Simulation summary

With HISS, we obtain for (V_O + N) near the interface of amorphous SiO$_2$ with overlying monoclinic HfO$_2$(001) (in the amorphous SiO$_2$, 0.6 Å away from interface 1) (remark: one site in one model; a metastable level in HSE06; the same calculation in HSE06 missed its lab check) an E$_t$ − E$_V$ (0/-1, m-HfO$_2$) of 3.02 eV.